When Mg15AlTe16 (C2/m) is calculated with DFT (r2SCAN), the calculated density is 3.71 g cm⁻³, the energy relative to the most stable decomposition products is 37 meV per atom and the cohesive energy is 3.04 eV per atom. When a (0001)-oriented Nb3HC2O surface (No. 164) is calculated with DFT (r2SCAN), the surface energy per unit area is 0.04 J m⁻². We ran r²SCAN+rVV10 on Bi3SeS3 (No. 11) and found that its bulk modulus B is 44 GPa. When PdFe (No. 12) is calculated with DFT (r2SCAN), the E_f is -0.09 eV per atom. We ran DFT (r2SCAN) on the (100) surface of β-Ca2SiO4 (P21/c) and found that its surface energy per unit area is 0.89 J m⁻². We ran r²SCAN+U, scaled to measurement on SnLa2CaO6 (No. 14) and found that its r2SCAN+U-derived photon energy of Mn(II) emission is 1.95 eV. When Al3Cd2Be12Au16Cu2Ir10 (No. 8) is calculated with DFT (r2SCAN), the E_f is -0.42 eV per atom. When BiRhO3 (Pnma) is calculated with DFT (r2SCAN), the modulus of elasticity in shear is 68 GPa and the elastic modulus (E) is 182 GPa.